Simulation summary

Crystal & Space group & Case & Method & Remark & Isotropic component of the germanium-73 hyperfine tensor [MHz] & Anisotropic ⁷³Ge hyperfine coupling constant b (A∥ = a + 2b) [MHz] \\
\hline
diamond-cubic Ge & Fd-3m & B on Ge's site next to S on Ge's site, at the measured lattice, charge 0, spin 1/2, about Cs symmetry, nucleus: Ge with 4 Ge at 2.44 to 2.45 Å, 6.1 Å from the atom with the most spin & HSE & the isotropic part lacks core polarization & -12.0 & -1.29 \\